{"formula": "L10 AgPd", "xc": "EAM (force field)", "volume [Å³/atom]": 15.7}